First-principles data

According to r2SCAN, a Bi₂O₆S(111) slab in #15 has an E_surf of 0.46 J/m².

According to r2SCAN, a beta-Ca₂O₄Si(001) slab in #14 has an E_surf of 0.98 J/m².

At the r2SCAN level, an AsBePSi(102) slab in #24 shows an E_surf of 1.14 J/m².

According to PBEsol, the (221) surface of TiBe in Pm-3m has an E_surf of 2.84 J/m².

According to r2SCAN, an AsScTe(210) slab in #62 has an E_surf of 0.68 J/m².

At the r2SCAN level, a Cr₂MgO₄(311) slab in #227 shows an E_surf of 2.03 J/m².

According to r2SCAN, an Ag₄Al₄Sc₃(001) slab in #71 has an E_surf of 1.35 J/m².

According to r2SCAN, a B₄HoV(010) slab in #55 has an E_surf of 2.93 J/m².

At the r2SCAN level, the (110) surface of ye'elimite (Ca4Al6O12(SO4)) in I-43m (remark: may be polar) shows an E_surf of 1.40 J/m².

According to r2SCAN, an In₃NbRh₄(114) slab in #139 has an E_surf of 1.40 J/m².

At the r2SCAN level, a CdIn₄SSb₄(112̄6) slab in #160 shows an E_surf of 0.53 J/m².

At the r2SCAN+rVV10 level, an AgTe₃(211) slab in #229 shows an E_surf of 0.42 J/m².

At the r2SCAN+rVV10 level, a HI₃(2̄11) slab in #2 shows an E_surf of 0.20 J/m².

At the r2SCAN+rVV10 level, the (221) surface of AgInTeSe in Cc shows an E_surf of 0.45 J/m².

At the r2SCAN+rVV10 level, the (102) surface of AgFe2InTe4 in I-42m shows an E_surf of 0.43 J/m².

At the r2SCAN+rVV10 level, an ISb₂Te(0001) slab in #166 shows an E_surf of 0.13 J/m².